- Rb2Na2Se3S3 (space group Cm): DFT (PBE) mean distance d_avg of the 8 nearest atoms from the Na site 3.387 Å